## NpAl3 in Pm-3m
SCAN+rVV10 results
remark: not the ground state
total magnetic moment per atom: 1.0 μB per atom

## CaPtSn intermetallic in No. 198
PET-OMat-S (machine-learned potential) results
shear modulus (VRH average): 15.40 GPa
Hill Young's modulus EH: 41.48 GPa
elastic stiffness c11: 72.43 GPa
elastic stiffness c12: 31.49 GPa
elastic stiffness c44: 12.71 GPa
ν_VRH: 0.347

## hafnium indium oxide (Hf₃InO) in No. 63, +3% biaxial (001) strain at constant perpendicular cell length
r²SCAN results
D(E) averaged from about 0.2 eV below to about 0.2 eV above EF: 0.458 states/eV per atom
elastic strain energy: 31.69 meV per atom
average in-plane stress (σxx + σyy)/2 (tensile > 0): 8.977 GPa

## NiAgCo3 in Cm
MACE-MPA-0 (machine-learned potential) results
bulk elastic modulus: 162 GPa